Simulation summary

Calculations on Y4C3 [I-43d] (at 4.5 GPa) with r2SCAN yield an average electron effective mass of 0.18 m_0.

Calculations on Ca2FO3Sc [P4/nmm, tetragonal] with SevenNet-l3i5 (machine-learned potential) (remark: without LO-TO splitting) yield a maximum zone-center phonon frequency (no LO-TO splitting) of 672 cm-1.